First-principles data

Formula  System  Method  Remark  Energy of the transition state relative to the neutral site alone and HCl in the gas [eV]
regular Si-Si bond near the SiO2/Si(001) interface (model 3)  1.6 Å into the Si from interface 1, total charge 0, reaction: Si-Si + HCl → Si-Cl + H-Si  HISS  one path at one site in one model; more than one step, with one saddle converged; not checked against measurements  2.33